At the r2SCAN meta-GGA level, the (10-1) monoclinic Al2GaZnSiN5 surface in P21, monoclinic shows a γ_surf of 2.14 J/m².